Calculated properties

AgMg$_{2}$InSe$_{4}$ (Cm), terbium substitutional on silver by r²SCAN+rVV10 with HSE06 band edges (remark: further charges may be stable) => number of unpaired non-4f electrons (q = +2) 0.00, number of unpaired non-4f electrons (q = +1) 1
triclinic CaSn2F6 (P-1, no. 2), point defect Ho_Ca by r²SCAN+rVV10 with HSE06 band edges => number of unpaired non-4f electrons (q = +1) 0.00, number of unpaired non-4f electrons (q = 0) 1, number of unpaired non-4f electrons (q = -1) 0.00
trigonal Tb2SiCl2 (P-3m1, no. 164), point defect V_Tb by r²SCAN+rVV10 with HSE06 band edges => number of unpaired non-4f electrons (q = +3) 0.00, number of unpaired non-4f electrons (q = +2) 1, number of unpaired non-4f electrons (q = +1) 0.00
CuGa$_{2}$AsTe$_{2}$ (I$\bar{4}$m2), neodymium substitutional on copper by r²SCAN+rVV10 with HSE06 band edges (remark: further charges may be stable) => number of unpaired non-4f electrons (q = +2) 0.00, number of unpaired non-4f electrons (q = +1) 1, number of unpaired non-4f electrons (q = 0) 0.00
rhombohedral RbDyS2 (R-3m, no. 166), point defect Rb_Dy by r²SCAN+rVV10 with HSE06 band edges (remark: further charges may be stable) => number of unpaired non-4f electrons (q = -1) 1, number of unpaired non-4f electrons (q = -2) 0.00
monoclinic Na3Tm2InSe6 (C2/m, no. 12), point defect Na_Tm by r²SCAN+rVV10 with HSE06 band edges => number of unpaired non-4f electrons (q = 0) 0.00, number of unpaired non-4f electrons (q = -1) 1, number of unpaired non-4f electrons (q = -2) 0.00
cubic Sm3Au3Bi4 (I-43d, no. 220), point defect V_Sm by r²SCAN+rVV10 with HSE06 band edges => number of unpaired non-4f electrons (q = 0) 1, number of unpaired non-4f electrons (q = -1) 0.00, number of unpaired non-4f electrons (q = -3) 0.00
tetragonal Mg4TeSe2S (P-4m2, no. 115), point defect Tm_Mg, Wyckoff site 2g, x = 0, y = 0.5, z = 0.61 by r²SCAN+rVV10 with HSE06 band edges (remark: further charges may be stable) => number of unpaired non-4f electrons (q = +1) 0.00, number of unpaired non-4f electrons (q = 0) 1